DFT results

## gas-phase dissociation GeCpMe3 → GeMe3 + Cp
ωB97M-V//ωB97X-D3(BJ) results
remark: not checked against measurements
bond dissociation energy at 0 K: 2.76 eV

## removal of one bromine atom from an isolated GaBr3(CO) molecule to leave GaBr2(CO)
ωB97M-V//ωB97X-D3(BJ) results
remark: not checked against measurements
bond dissociation energy at 0 K: 3.51 eV